Simulation summary

Sc3PdCu8 (P3m1, no. 156), neutral Pd_{Cu} (site 3 of 4), 36-atom cell | optPBE-vdW | density of electronic states g(E) within roughly 0.4 eV on either side of the Fermi level 0.623 states/eV per atom
AsSe2 (C2/m), S substituting for Se (site 3 of 4), 1 in 24 | DD-RSH-CAM | theoretical largest Eg near the Fermi energy 0.867 eV | theoretical gap between the highest occupied and lowest unoccupied levels 0.867 eV
BaCu3O4 (Cmmm, no. 65), Au_{Cu} (site 2 of 2), 1 in 12 | DFT (PBEsol) | spin polarization near the Fermi level 0.67 % | largest atomic spin magnetic moment 0.303 μB
Y4SiAs2Se (I-4m2), (100) surface, 8.6 Å film | r2SCAN meta-GGA | mean NN distance 2.854 Å | distance between the top and bottom atomic planes of the slab 5.989 Å | separation of the closest pair of atoms 2.784 Å
Cu2HgSnTe4 (I-42m, no. 121), Na_{Sn}, 1 in 4 | r2SCAN meta-GGA | theoretical gap between the highest occupied and lowest unoccupied levels 0.000 eV
Mg2Pd3Sn3 (P63/mcm), Li substituting for Mg, 1 in 8 | rMS-RPBEl | density of electronic states g(E) within roughly 0.4 eV on either side of the Fermi level 0.338 states/eV per atom
RuIr3 (Pm-3m, no. 221), (111) slab, 4.4 Å film | DFT-LDA | work function 5.30 eV
Sb2SSe2 (R3m), Cl substituting for S, 1 in 7 | HSE06+D3(BJ) | energy of substitution 0.08 eV
Pt3PdNi4 (P4mm, no. 99), Cu_{Ni} (site 2 of 4), 12.5% Cu | DFT (PBEsol) | lattice parameter a 2.688 Å | c lattice constant 14.20 Å | average distance from the dopant site to its 12 nearest neighbors 2.645 Å | volume change per atom 0.388 %
InGaSSe (Pmn21) | DFT (PBEsol) | ΔEf -0.51 eV atom⁻¹
BaSr3Zn2 (P4mm), (110) surface, 11.1 Å film | PET-OMat-S (machine-learned potential) | specific surface energy 0.33 J/m^2
In5GaSb6 (P2), neutral Ga-on-In antisite (site 3 of 3), 24-atom cell, from the pure elements | DFT (PBEsol) | formation energy E_f 0.04 eV